Task: estimate the Meep, on r2SCAN result for Y2Co3Ru [R-3m, rhombohedral].
Answer: extinction ratio of the wire-grid polariser at a wavelength of 193 nm 12.4 dB and WGP transmittance at 193 nm 27 %

Task: estimate the Meep, on r2SCAN+rVV10 with the gap of HSE06 result for BiSbTe3 [R3m, rhombohedral].
Answer: extinction ratio of the wire-grid polariser at a wavelength of 193 nm 8.9 dB and WGP transmittance at 193 nm 23 %

Q: What does Meep, on r2SCAN give for Pd6S [P2_1/c, monoclinic] (gap: HSE06, wavelength: 193, period: 100, width: 30, height: 150)?
A: The extinction ratio of the wire-grid polariser at a wavelength of 193 nm is 11.4 dB and the WGP transmittance at 193 nm is 24 %.

Q: What does Meep, on r2SCAN give for Sc4Cd3Zn [P4/mmm]?
A: The extinction ratio of the wire-grid polariser at a wavelength of 193 nm is 11.1 dB and the WGP transmittance at 193 nm is 30 %.

Q: What does Meep, on r2SCAN give for full-Heusler Co2MnGa?
A: The extinction ratio of the wire-grid polariser at a wavelength of 193 nm is 21.2 dB and the WGP transmittance at 193 nm is 28 %.

Q: What does Meep, on r2SCAN give for Sr4GaSn3 [Pmm2, orthorhombic]?
A: The extinction ratio of the wire-grid polariser at a wavelength of 193 nm is 10.3 dB and the WGP transmittance at 193 nm is 24 %.

Q: What does an index that was given by hand give for Sr2GaTaO6 [I4/m, tetragonal] (gap: HSE06, wavelength: 193, period: 100, width: 30, height: 150) (remark: with an index that was given by hand)?
A: The extinction ratio of the wire-grid polariser at a wavelength of 193 nm is 38.4 dB, the WGP transmittance at 193 nm is 25 %, the film RI at 193 nm is 2.42 and the optical constant k of the film at 193 nm is 1.24.

Task: estimate the Meep, on r2SCAN+rVV10 result for orthorhombic GdTiO3 (gap: own, wavelength: 193, period: 100, width: 30, height: 150).
Answer: extinction ratio of the wire-grid polariser at a wavelength of 193 nm 24.8 dB and WGP transmittance at 193 nm 33 %

Task: estimate the Meep, on r2SCAN+U with the gap of HSE06 result for Li4Co3Sn3Nb2O16 [Cm, monoclinic].
Answer: extinction ratio of the wire-grid polariser at a wavelength of 193 nm 27.9 dB and WGP transmittance at 193 nm 31 %

Q: What does Meep, on r2SCAN give for Ca3La3Au4 [Amm2]?
A: The extinction ratio of the wire-grid polariser at a wavelength of 193 nm is 16.5 dB and the WGP transmittance at 193 nm is 28 %.

Task: estimate the Meep, on r2SCAN+U with the gap of HSE06 result for LiVO(PO4) [Pnma].
Answer: extinction ratio of the wire-grid polariser at a wavelength of 193 nm 18.7 dB and WGP transmittance at 193 nm 38 %

Task: estimate the Meep, on r2SCAN+rVV10 result for Na4PbBi3 [Pmma, orthorhombic].
Answer: extinction ratio of the wire-grid polariser at a wavelength of 193 nm 9.5 dB and WGP transmittance at 193 nm 26 %

Q: What does Meep, on r2SCAN give for Bi-II?
A: The extinction ratio of the wire-grid polariser at a wavelength of 193 nm is 9.0 dB and the WGP transmittance at 193 nm is 24 %.

Q: What does Meep, on r2SCAN+U with the gap of HSE06 give for NaV2O4 [Pmmn]?
A: The extinction ratio of the wire-grid polariser at a wavelength of 193 nm is 17.9 dB and the WGP transmittance at 193 nm is 40 %.

Task: estimate the Meep, on r2SCAN result for one-third collapsed orthorhombic SrNi2P2.
Answer: extinction ratio of the wire-grid polariser at a wavelength of 193 nm 20.9 dB and WGP transmittance at 193 nm 27 %

Task: estimate the Meep, on r2SCAN+U with the gap of HSE06 result for O3-type KCrO2.
Answer: extinction ratio of the wire-grid polariser at a wavelength of 193 nm 17.4 dB and WGP transmittance at 193 nm 29 %